compound & space group & system & method & remark & result \\
\hline
InGaZnO4 & P2/m & Hg on Ga's site, with its cations ordered, net spin 1 μB at charge 0 and 0 μB at charge -1 & r2SCAN meta-GGA & from an extrapolated curve; such barriers missed their lab check, and real ones can be far lower & Marcus barrier for conduction-band electron capture by the 0 charge state 0.14 eV; classical barrier for hole capture at charge state -1 (configuration-coordinate diagram) 0.00 eV; ΔEb for h⁺ capture (Marcus), initial charge state -1 0.00 eV \\
MoCp(CO)2(NO) adsorbed on Mo(321) precovered with 1.8 (Cp) per nm² & - & 1.67 nm² cell & rev-vdW-DF2 & an adsorbed state may be short-lived & nearest-neighbour distance from adsorbate Mo to surface Mo 2.85 Å; minimum bond length from adsorbed-species carbon to surface molybdenum 2.15 Å; minimum bond length from adsorbed-species oxygen to surface molybdenum 2.09 Å; minimum bond length from adsorbed-species nitrogen to surface molybdenum 2.05 Å; longest Mo-C bond length in the adsorbate 2.36 Å; longest C-C bond length in the adsorbate 1.43 Å \\
N-N bond scission in adsorbed N₂ to give 2 N* on W(110) & - & - & r2SCAN+rVV10//rev-vdW-DF2 & the same calculation in rev-vdW-DF2 missed its lab check & ETS − EIS, with the adsorbed reactant as initial state 0.43 eV; transition-state energy relative to the gas-phase reactant -1.60 eV \\
Al_Ga near the a-SiO₂/a-InGaZnO₄ interface & - & 6.4 Å into the amorphous InGaZnO4 from interface 1 & HSE06 hybrid DFT & one site in one model; shallow levels aren't counted & most stable charge state over the full EF range of the a-InGaZnO₄ bandgap 0.00 e \\
otherwise clean Si(001)-(2×1) surface & - & reaction AsH* → As* + H* (decomposition of an adsorbed fragment; the group's H moves to a surface Si atom that is two bonds from its site) bridging the two atoms of one dimer (Si and Si), 2.36 nm² cell & rev-vdW-DF2//r2SCAN+rVV10 & not checked against measurements; its electronic state is in doubt; the path was followed in a higher electronic state & ΔrE -0.06 eV \\
bare Ru(0001) surface & - & reaction Hf(NMe2)4 → Hf(NMe2)3* + NMe2* (Hf(NMe2)4 = tetrakis(dimethylamido)hafnium) at a full inhibitor layer of butylamine (bound by BuNH2 → C4H10N* + ½ H2; 2.5 per nm²), 1.57 nm² cell, gas at 10 Pa & transition-state theory on optB88-vdW//r2SCAN+rVV10 & not checked against measurements; from a constrained structure, not a true saddle; the final products' energy is unknown; the inhibitors move aside, over an unknown barrier; with estimated vibrations & log10 of the net rate per site in s⁻¹ at 150 °C, ignoring competing reactions -28.0; log10 of the net rate per site in s⁻¹ at 250 °C, ignoring competing reactions -23.9; log10 of the net rate per site in s⁻¹ at 350 °C, ignoring competing reactions -21.1 \\
dehydrated amorphous SiO₂ with 1.4 free OH groups per nm² and strained, exposed Si atoms & - & PCl3 adsorbed, 1.45 nm² cell & rev-vdW-DF2//r2SCAN+rVV10 & not checked against measurements; one patch of a glass that a learned potential made; the slab has a lower form & non-dissociative adsorption energy (negative if bound) -0.53 eV \\
Ir(111) with a terrace O coverage of 8.8 nm⁻² & - & etch step *IrO + *O → IrO2(g) (the Ir is an adatom, and takes O from the terrace), 1.02 nm² cell & r2SCAN+rVV10 & - & zero-point-energy contribution to the activation barrier -0.03 eV \\